{"compound": "Ga6PtNiCo4", "space_group": "No. 139", "method": "DFT (r2SCAN)", "remark": "doubtful: the cell and its end members may not have kept one structure", "E_mix (ref. Co2NiGa3 and Co2PtGa3, both P4/mmm) [meV per atom]": -1.909}